FeNi [#51] by r2SCAN => density 8.45 g/cm³, energy above competing phases 40 meV/atom, cohesive energy 4.72 eV/atom, states at Fermi level 0.51 per eV per atom [experiment: FeNi (tetrataenite, P4/mmm): density 8.28 g/cm³]
Sc3Ni4Pd8In [#139] by r2SCAN => formation energy -0.58 eV/atom
Cs2BiCu3F11 [#8] by r²SCAN+U => lead of parallel spins over the best other order -24 meV per magnetic atom
Cu2TiTe2 [#164] by HSE06+D3 => largest atomic moment 1.60 μB, magnetisation 0.00 T, lead of parallel spins over the best other order -8 meV per magnetic atom